[r2SCAN+rVV10] trigonal Cs2PtC2(10-10) covered by rhombohedral RbHoSe2(10-14): interfacial work of separation = 0.22 J m⁻², shortest nearest-neighbor distance across the interface = 3.32 angstrom, interface dipole Δ = 0.76 eV
[r2SCAN with HSE06 band edges] TaMoN contact on Ge(100) (remark: this method failed its lab check): electron injection barrier = 0.62 eV, hole injection barrier = 0.04 eV
[r2SCAN with HSE06 band edges] LaSi2 contact on BP(110) (remark: this method failed a lab check: a barrier's change between two contacts on one III–V crystal; this method failed a lab check: a barrier's change between two nitrides or other such compounds on Si or Ge): electron injection barrier = 1.46 eV, hole injection barrier = 0.49 eV
[r2SCAN+rVV10] tetragonal AgInS2(110)/tetragonal AgGaSe2(110), lattice match 2 (remark: not checked against measurements): VBO (AgInS2 relative to AgGaSe2) = -0.24 eV, CBO (AgInS2 relative to AgGaSe2) = -0.27 eV
[r2SCAN with HSE06 band edges] MoRh3 contact on AlN(0001) (remark: this method failed its lab check): electron injection barrier = 3.27 eV, hole injection barrier = 2.34 eV
[r2SCAN+rVV10 with HSE06 band edges] Pb(111) in contact with AlN(11−20): electron injection barrier = 2.74 eV
[r2SCAN+rVV10] Ir(111) on GeO2(110) (rutile structure): interfacial distance = 2.01 angstrom
[HSE06 + spin-orbit coupling] AlAsP (P fraction 0.0625)/InAlP (In fraction 0.4375) heterostructure, (001) orientation, at the in-plane lattice constant of AlAs0.9375P0.0625: VBO (AlAs0.9375P0.0625 relative to In0.4375Al0.5625P) = 0.220 eV, calculated energy gap of AlAs0.9375P0.0625 = 1.988 eV
[r²SCAN] SnTiO4/4H-SiC (remark: a learned potential made the glass): insulator mass density ρ = 4.488 g/cm^3, ε_inf (insulator) = 4.007
[r2SCAN+rVV10] rhombohedral BaTiF6(11-20) covered by cubic GeTe(111): interfacial work of separation = 0.21 J m⁻², shortest nearest-neighbor distance across the interface = 2.67 angstrom, interface dipole Δ = -0.06 eV
[r²SCAN] TaC contact on H-terminated diamond(110): areal energy density of the interface = 1.59 J m⁻²
[dielectric-dependent PBE0] Mg0.7Be0.3O/4H-SiC (remark: a learned potential made the glass): calculated forbidden gap width of the dielectric = 6.318 eV